## amorphous Si₃N₄ surface with 4.3 NH₂ nm⁻² and 4.3 NH nm⁻², MoO2Cl2 adsorbed on a full inhibitor layer of benzotriazole (bound by benzotriazole + NH2* → C6H4N3* + NH3; 3.4 per nm²), 1.16 nm² cell
r2SCAN+rVV10 results
remark: not checked against measurements; one patch of a glass that a learned potential made; the slab has a lower form
adsorption energy of the intact molecule, negative when bound: -0.81 eV

## clean Ru(0001), RuO4 adsorbed on a full inhibitor layer of acetylacetone (enol) (bound by Hacac → C5H7O2* + ½ H2; 2.5 per nm²), less one molecule per cell,, 1.57 nm² cell
rev-vdW-DF2//r2SCAN+rVV10 results
remark: not checked against measurements
adsorption energy of the intact molecule, negative when bound: -3.90 eV

## low-cristobalite SiO₂(101) carrying 4.9 surface-bound Cl per nm², (dimethylamino)trimethylsilane adsorbed, 1.63 nm² cell
HSE06-D3(BJ)//r2SCAN+rVV10 results
remark: not checked against measurements
adsorption energy of the intact molecule, negative when bound: -0.48 eV

## bare TiN(100), MoOCl4 adsorbed on a full inhibitor layer of bis(dimethylamino)dimethylsilane (bound by SiMe2(NMe2)2 → SiC4H12N* + C2H6N*; 1.1 per nm²), less one molecule per cell,, 1.78 nm² cell
optB88-vdW//r2SCAN+rVV10 results
remark: not checked against measurements; its electronic state is in doubt
adsorption energy of the intact molecule, negative when bound: -5.78 eV

## clean W(110), HfI4 adsorbed on a full inhibitor layer of trimethoxy(propyl)silane (bound by Si(nPr)(OMe)3 → SiC5H13O2* + CH2O* + ½ H2; 2.0 per nm²), 1.48 nm² cell
optB88-vdW//r2SCAN+rVV10 results
remark: not checked against measurements
adsorption energy of the intact molecule, negative when bound: -0.92 eV

## a-Al₂O₃ slab with 7.2 surface OH per nm², MoCl5 adsorbed on a full inhibitor layer of pyrrole (bound by pyrrole + OH* → C4H4N* + H2O; 2.7 per nm²), less one molecule per cell,, 1.11 nm² cell
r2SCAN+rVV10 results
remark: not checked against measurements; one patch of a glass that a learned potential made; the slab has a lower form
adsorption energy of the intact molecule, negative when bound: -1.79 eV

## Cu₂O(100) with 5.6 bridging OH/nm² (model of native copper oxide), HfCl4 adsorbed on a full inhibitor layer of acetylacetone (enol) (bound by Hacac + OH* → C5H7O2* + H2O; 2.8 per nm²), 1.43 nm² cell
optB88-vdW//r2SCAN+rVV10 results
remark: not checked against measurements
adsorption energy of the intact molecule, negative when bound: -0.45 eV

## amorphous HfO₂ with 6.7 × 10¹⁴ F atoms/cm², (dimethylamino)trimethylsilane adsorbed, 1.19 nm² cell
HSE06-D3(BJ)//r2SCAN+rVV10 results
remark: not checked against measurements; one patch of a glass that a learned potential made; the slab has a lower form
adsorption energy of the intact molecule, negative when bound: -1.66 eV

## bare Cu(111), RuO4 adsorbed on a full inhibitor layer of butanoic acid (bound by nPrCOOH → C4H7O2* + ½ H2; 6.1 per nm²), 1.48 nm² cell
optB88-vdW//r2SCAN+rVV10 results
remark: not checked against measurements; it binds more strongly between the inhibitors; the adsorbed precursor is ionized, so this holds only at about one per cell
adsorption energy of the intact molecule, negative when bound: -0.71 eV

## amorphous TiO2 with 4.1 OH per nm², tetrakis(dimethylamido)hafnium adsorbed on a full inhibitor layer of aniline (bound by aniline + OH* → C6H6N* + H2O; 2.7 per nm²), less one molecule per cell,, 1.46 nm² cell
rev-vdW-DF2//r2SCAN+rVV10 results
remark: not checked against measurements; one patch of a glass that a learned potential made
adsorption energy of the intact molecule, negative when bound: -1.94 eV

## clean Mo(110), MoO2Cl2 adsorbed on a full inhibitor layer of 1,2,4-triazole (bound by triazole → C2H3N3*; 2.6 per nm²), less one molecule per cell,, 1.54 nm² cell
r2SCAN+rVV10 results
remark: not checked against measurements
adsorption energy of the intact molecule, negative when bound: -5.19 eV